Calculated properties

Q: What does PBE give for L21 AlCo2Fe?
A: The theoretical bandgap energy is 0.00 eV.

Q: What does r2SCAN give for Ge3Pd2Pt4 [Amm2]?
A: The ΔH_f is -0.46 eV atom⁻¹.

Q: What does PBEsol give for the (001) surface of SrLaI4 [C2/c] (6.2 Å film)?
A: The E_vac − E_VBM is 2.98 eV.

Task: estimate the PBE result for Ge_Al in Al2N5Sc3 [R-3m] (1 in every 8 substituted).
Answer: unit-cell edge length a 3.077 Å, lattice constant c 37.83 Å, mean dopant-site bond length (CN = 6) 2.103 Å and volumetric strain based on volume per atom 0.273 %

Task: estimate the PBE+D3(BJ) result for AuBr [P42/ncm] (under +1.2% of biaxial strain in the (001) plane).
Answer: theoretical largest E_g near the Fermi energy 1.578 eV and theoretical HOMO-LUMO energy gap ΔE_HL 1.578 eV

Task: estimate the HSE06 result for α-lead(IV) oxide(100) (10.1 Å thin film).
Answer: electron affinity (EA) 7.69 eV

Task: estimate the PW91 result for v_Al^× (site 6 of 6) in Al6As5P [P3m1] (48 atoms/cell).
Answer: theoretical largest E_g near the Fermi energy 0.991 eV and theoretical HOMO-LUMO energy gap ΔE_HL 0.000 eV

Q: What does LDA give for FeMnNi6 [Fm-3m] (remark: doubtful: it includes the strain energy of another functional's geometry)?
A: The ΔH_f is -0.03 eV atom⁻¹.

Task: estimate the PBE result for Cd substituting for In (next to 1 Ga, 2 S and 1 Se) in In2Ga2S3Se [Pm] (1 in 8).
Answer: theoretical largest E_g near the Fermi energy 1.257 eV and theoretical HOMO-LUMO energy gap ΔE_HL 0.000 eV

Task: estimate the PET-OMat-S (machine-learned potential) result for v_Si^× (next to 2 Nb, 5 Si and 3 W) in MoNbSi8W2 [P2/m] (24-atom cell, chemical potentials of the pure elements).
Answer: defect formation energy 2.56 eV

Q: What does PBEsol give for Al2FeMn(110) [P4/mmm] (6.1 Å thin film)?
A: The E_vac − E_F is 4.82 eV.

Task: estimate the PBE+D3(BJ) result for a two-dimensional crystal of Mo4SSe7 [R3m] (number of layers: 1).
Answer: cleavage energy E_cl 0.55 J/m2

Task: estimate the PBE result for Mo3Se8W [Pmm2].
Answer: theoretical largest E_g near the Fermi energy 0.762 eV and theoretical HOMO-LUMO energy gap ΔE_HL 0.762 eV

Task: estimate the r2SCAN+rVV10 result for KLiO6Ta2 [R3] (remark: doubtful: it includes the strain energy of another functional's geometry).
Answer: ΔH_f -2.95 eV atom⁻¹

Task: estimate the r2SCAN result for AsIn2Sb [P-4m2].
Answer: unit-cell edge length a 4.480 Å and lattice constant c 6.337 Å

Task: estimate the PBEsol result for a (100) film of BaHCl (about 9 Å thick, with Pb for the outermost Ba).
Answer: geometric thickness (center to center of the outermost atoms) 6.478 Å and distance from a substituted site to the nearest host atom in the film 1.984 Å

Q: What does PBEsol give for AlCu(11-20) [P-6m2] (5.5 Å thin film) (remark: doubtful: the k-mesh, or the interpolation on it, may be too coarse)?
A: The γ_surf is 1.33 J/m2.

Q: What does LDA give for CrSe2Ti [P-3m1]?
A: The electronic density of states at the Fermi level N(E_F) is 0.908 states/eV per atom, the avg. Fermi velocity v_F is 2.770 10⁵ m/s, the spin polarisation near the Fermi level is -10.86 % and the largest local spin magnetic moment μ_spin is 2.814 μB.

Q: What does PBE give for v_C^× (site 2 of 2) in C3NNb4 [Fmm2] (24-atom cell, chemical potentials of the pure elements)?
A: The defect formation energy is 0.95 eV.

Q: What does PBEsol give for the (11-20) surface of CuPt-ordered Ga2PAs [R3m] (7.8 Å film)?
A: The average nearest-neighbor distance ⟨d_NN⟩ is 2.359 Å, the film thickness (nucleus to nucleus) is 6.582 Å and the shortest interatomic distance is 2.324 Å.

Task: estimate the PBE+D4 result for In2TeSe [R3m].
Answer: average volume per atom 32.0 Å^3/atom

Q: What does rSCAN give for Sb_Sn (3-fold site) in C3Ge2Si3Sn2 [P3m1] (1 in every 6 substituted)?
A: The density of electronic states g(E) within roughly 0.4 eV on either side of the Fermi level is 0.139 states/eV per atom.

Q: What does PBEsol give for N_O (site 3 of 3) in Mg3O5Zn2 [R-3m] (1 in every 20 substituted)?
A: The unit-cell edge length a is 3.000 Å, the lattice constant c is 36.66 Å, the mean dopant-site bond length (CN = 6) is 2.113 Å and the volumetric strain based on volume per atom is 0.339 %.

Q: What does PBEsol give for the (100) surface of TaMoC2 [Imm2] (5.9 Å film)?
A: The γ_surf is 3.19 J/m2.

Q: What does r2SCAN+rVV10 give for a sheet of WTeSe [Pm] (2 layers) (remark: doubtful)?
A: The E_vac − E_F is 4.69 eV.

Q: What does PBE give for a neutral O vacancy (site 3 of 5) in Si5P6O25 [R-3] (36-atom cell, from the pure elements) (remark: doubtful)?
A: The defect formation energy is 4.95 eV.

Task: estimate the LDA result for a two-dimensional crystal of S8Sn3Zr [C2/m] (number of layers: 1).
Answer: electron affinity (EA) 6.17 eV

Q: What does LAK give for a two-dimensional crystal of MoSTe3W (remark: doubtful)?
A: The electron affinity (EA) is 3.89 eV.

Task: estimate the PBE result for v_O^× in yttrium(III) oxide (Y2O3) [R-3c] (supercell of 30 atoms, under oxygen-rich conditions).
Answer: defect formation energy 6.64 eV

Q: What does HSE06 give for a neutral P vacancy in In2PAs [R3m] (28-atom cell)?
A: The theoretical largest E_g near the Fermi energy is 0.803 eV, the theoretical HOMO-LUMO energy gap ΔE_HL is 0.029 eV, the total spin magnetic moment of the cell is 1 μB and the largest local spin magnetic moment μ_spin is 0.070 μB.

Task: estimate the PBE result for PbSnTe2(110) [P4/mmm] (19.4 Å thin film) (remark: doubtful).
Answer: γ_surf 0.01 J/m2

Task: estimate the PBEsol result for the (100) surface of CeCu2Ge2 [I4/mmm] (4.2 Å film) (remark: doubtful).
Answer: E_vac − E_F 3.99 eV